Computed values

1. gallium(III) nitride, Be_Ga–P_N pair, charge 0, spin 1/2, about Cs symmetry, nucleus: Ga with 3 N at 1.92 to 1.93 Å and 1 P at 2.25 Å, 2.25 Å from the atom with the most spin: HSE06 (remark: the isotropic part lacks core polarization) isotropic hyperfine parameter a(⁶⁹Ga) -41.7 MHz, dipolar hyperfine coupling T(⁶⁹Ga) (A∥ = A_iso + 2T) 4.24 MHz